First-principles data

At the harmonic transition-state theory on optB88-vdW//rev-vdW-DF2 level, the reaction COOH* → CO* + OH* on Ru(10-11) (remark: the same calculation in rev-vdW-DF2 missed its lab check on barriers) shows a log10(k$_{1}$/s⁻¹), forward step, T = 200 °C of 9.3, a log10(k$_{1}$/s⁻¹), forward step, T = 300 °C of 10.1, a log10(k$_{1}$/s⁻¹), forward step, T = 400 °C of 10.8 and a common logarithm of the rate constant of the back reaction in s⁻¹ per site, at 300 °C and unit coverages of 0.1.
According to harmonic transition-state theory on rev-vdW-DF2, the reaction IrCp(CO)* → Ir(CO)* + (Cp)* on Ir(211) (remark: this method missed its lab check on barriers; no saddle, as the path falls straight to the products) has a log10(k$_{1}$/s⁻¹), forward step, T = 200 °C of 9.4, a log10(k$_{1}$/s⁻¹), forward step, T = 300 °C of 10.0, a log10(k$_{1}$/s⁻¹), forward step, T = 400 °C of 10.5 and a common logarithm of the rate constant of the back reaction in s⁻¹ per site, at 300 °C and unit coverages of 5.8.